Simulation summary

monoclinic La$_{4}$PdAl (P2$_{1}$/m) by DFT-r2SCAN → mean Bader basin volume (La) 27.5 Å³, mean Bader basin volume (Pd) 33.0 Å³, mean Bader basin volume (Al) 33.9 Å³
orthorhombic NiI$_{2}$F$_{2}$ (Cmmm) by r²SCAN+U+rVV10 → mean Bader basin volume (Ni) 10.4 Å³, mean Bader basin volume (I) 30.6 Å³, mean Bader basin volume (F) 13.2 Å³
monoclinic Ta$_{5}$Ni (C2/m) by DFT-r2SCAN → mean Bader basin volume (Ta) 17.1 Å³, mean Bader basin volume (Ni) 15.6 Å³
Rb3K5H8 (R-3m) by DFT-r2SCAN → mean Bader basin volume (Rb) 31.3 Å³, mean Bader basin volume (K) 24.6 Å³, mean Bader basin volume (H) 21.5 Å³
orthorhombic BaSr$_{3}$Pt (Pmn2$_{1}$) by r²SCAN+rVV10 → mean Bader basin volume (Ba) 46.1 Å³, mean Bader basin volume (Sr) 42.3 Å³, mean Bader basin volume (Pt) 58.4 Å³
orthorhombic Y$_{6}$Pt$_{2}$In (Immm) by DFT-r2SCAN → mean Bader basin volume (Y) 21.4 Å³, mean Bader basin volume (Pt) 34.5 Å³, mean Bader basin volume (In) 45.3 Å³
BaGa2GeS6 (P1) by DFT-r2SCAN → mean Bader basin volume (Ba) 28.7 Å³, mean Bader basin volume (Ga) 12.3 Å³, mean Bader basin volume (Ge) 12.7 Å³, mean Bader basin volume (S) 28.4 Å³
Tl3RhCl7 (#8) by r²SCAN+rVV10 → mean Bader basin volume (Tl) 28.6 Å³, mean Bader basin volume (Rh) 13.0 Å³, mean Bader basin volume (Cl) 27.9 Å³